Computed values

| Compound | Space group | Theory | Remark | Result |
|---|---|---|---|---|
| ZnBeI4 | I222 | hybrid DFT (HSE06) | - | computed smallest direct band-gap energy E_g,dir 4.49 eV; computed E_g^SOC 3.69 eV; computed direct gap E_g,dir with spin-orbit coupling included 4.10 eV |
| EuCu4As2 | R-3m, No. 166 | DFT (r2SCAN) | metallic, and in good metals electrons carry most of the heat | B/G ratio 3.91; longitudinal wave speed c_L 3.87 km s⁻¹; speed of sound (transverse waves) 1.69 km s⁻¹; average sound velocity 1.91 km s⁻¹; θ_D 224 K; κ_L,min 0.63 W/(m K) |
| Ag4Zn2Ga5 | C2/m, No. 12 | DFT (r2SCAN) | - | ρλ along the worst axis 13.5 ×10⁻¹⁶ Ω m² |
| MgAg5Ga2 | I4/mmm, No. 139 | DFT (r2SCAN) | - | width of the hyperbolic frequency range 0.00 eV; ⟨ε_2^inter⟩ (800–2500 nm) 34 |
| UCoGe | Pnma, No. 62 | DFT (r2SCAN) | - | Drude plasma energy ħΩ_p 1.58 eV; square root of the mean-square Fermi velocity 1.84 ×10⁵ m/s; bulk resistivity × electron mean free path 44.2 ×10⁻¹⁶ Ω m²; minimum plasma frequency 1.46 eV; largest intraband plasma frequency 1.64 eV; best-axis ρλ 43.1 ×10⁻¹⁶ Ω m² |
| KAcCdSe3 | P21/m, No. 11 | r2SCAN+rVV10 | - | K 3p PDOS per atom integrated over occupied states 6.0; occupied K 3p band center relative to the valence band maximum -12.95 eV; Cd 4d PDOS per atom integrated over occupied states 10; occupied Cd 4d band center relative to the valence band maximum -7.94 eV; Ac 6d PDOS per atom integrated over occupied states 1.8; Ac 5f PDOS per atom integrated over occupied states 0.5 |
| Cs2RbBi2Br9 | P321, No. 150 | r2SCAN+rVV10 | - | shortest Bi–Br distance 2.73 Å; shortest Rb–Br distance 3.56 Å; shortest Cs–Br distance 3.83 Å |
| PrSmNBr3 | C2/m | r2SCAN+rVV10 | - | Pr 5d PDOS per atom integrated over occupied states 1.6; occupied Pr 5d band center relative to the valence band maximum -2.30 eV; Sm 5d PDOS per atom integrated over occupied states 1.7; occupied Sm 5d band center relative to the valence band maximum -2.33 eV; N 2p PDOS per atom integrated over occupied states 4.0; occupied N 2p band center relative to the valence band maximum -0.97 eV |
| Sc5PtGa4 | P4/mmm, No. 123 | DFT (r2SCAN) | - | reflectance at 450 nm 52 %; reflectance at 550 nm 57 %; reflectance at 633 nm 57 %; reflectance at 650 nm 58 % |
| K2AgMgF6 | P4/mmm, No. 123 | hybrid DFT (HSE06) | - | computed energy gap 2.00 eV |
| Cs4Cu2BiAs | Amm2, No. 38 | r2SCAN+rVV10 shifted to the HSE06 gap | - | a-axis refractive index at 589 nm 3.86; refractive index along the b axis at 589 nm 2.86; index of refraction for c-polarized light (589 nm) 3.53 |
| Hf3Fe2Pd | P4/mmm, No. 123 | DFT (r2SCAN) | - | optical absorption per unit volume of a small spherical particle in water between 400 and 700 nm 14 μm²/μm³; optical absorption per unit volume of a small spherical particle in water between 700 and 1350 nm 6.4 μm²/μm³ |